Within BLYP, Sc2In2AlN5 in R3m is found to have a calculated largest gap near EF of 0.983 eV and a calculated occupied-unoccupied gap of 0.983 eV.

Within DFT (PBEsol), ordered Sn0.5Si0.25Ge0.25O2 in Immm, No. 71 is found to have a CBM effective mass of 0.20 m_e.

Within DFT-LDA, a sheet of SSeZr in R3m, No. 160 (2-layer) (remark: doubtful) is found to have an ionisation energy of 6.5 eV.

the (100) rutile O2Sn surface (11.9 Å slab) was studied in HSE06 hybrid DFT, where its calculated band-gap energy equals 2.9 eV. In experiments on O2Sn (P42/mnm), the band gap is 3.6 eV (n-type).

Within PET-OMAD-S (machine-learned potential), AsCuPY in P4/nmm, No. 129 is found to have a formation energy per atom of -1.0 eV/atom.

AsB2N in P3m1, No. 156 was studied in DFT-LDA, where its unit-cell parameter a equals 2.966 Å, its unit-cell edge length c equals 4.981 Å, its mass per unit volume equals 4.836 g/cc, its average nearest-neighbor distance equals 1.710 Å and its average nearest-neighbor distance around As (CN = 4) equals 1.958 Å.

ordered HfNCl0.5Br0.5 in R3m, No. 160 was studied in r2SCAN+rVV10, where its calculated minimum direct band gap equals 2.808 eV.

Within r2SCAN meta-GGA, the point defect V_Sn⁰ (site 3 of 3) in ordered Sn0.25Si0.25Ge0.5 in P3m1, No. 156 (36-site supercell, all Δμ = 0 relative to the elemental phases) (remark: doubtful: it includes the strain energy of another functional's geometry) is found to have a formation enthalpy of 2.7 eV.